[r²SCAN+rVV10] orthorhombic Rb2VSe3 (space group Cmcm) (remark: the magnetic order is undecided): magnetic moment per atom = 0.17 μB per atom
[r²SCAN+rVV10] hexagonal Ba3SbBO3 (space group P63/mmc): magnetic moment per atom = 0.00 μB per atom
[DFT (LDA)] orthorhombic SrCa2Cu2ZnSi3 (space group Cmcm): magnetic moment per atom = 0.00 μB per atom
[r²SCAN+rVV10] tetragonal Ca2TiO4 (space group I4/mmm): magnetic moment per atom = 0.00 μB per atom
[r²SCAN+rVV10] hexagonal WTeSe (space group P63mc): magnetic moment per atom = 0.00 μB per atom
[DFT-r2SCAN] rhombohedral Ni10O9 (space group R-3m): magnetic moment per atom = 0.00 μB per atom
[DFT-r2SCAN] tetragonal AgBS2 (space group I-42d): magnetic moment per atom = 0.00 μB per atom
[DFT-r2SCAN] orthorhombic Ca4Ti3O10 (space group Pbca): magnetic moment per atom = 0.00 μB per atom
[HSEsol] rock-salt cadmium monosulfide (space group Fm-3m): magnetic moment per atom = 0.00 μB per atom
[DFT-r2SCAN] orthorhombic zirconium monosilicide (space group Immm): magnetic moment per atom = 0.00 μB per atom
[DFT-r2SCAN] tetragonal Cu2AlBS4 (space group I-4): magnetic moment per atom = 0.00 μB per atom
[DFT-r2SCAN] YNbMoAl4 (space group I-4m2): magnetic moment per atom = 0.00 μB per atom
[DFT-HSE06] tetragonal Ba2HfO4 (space group I4/mmm): magnetic moment per atom = 0.00 μB per atom
[r²SCAN+rVV10] monoclinic ordered Mg0.5Zn0.5As (space group C2/m): magnetic moment per atom = 0.00 μB per atom
[r²SCAN+D4] orthorhombic BiSbO2S (space group Pnma): magnetic moment per atom = 0.00 μB per atom
[r²SCAN+D4] rhombohedral Sb9Te4 (space group R-3m): magnetic moment per atom = 0.00 μB per atom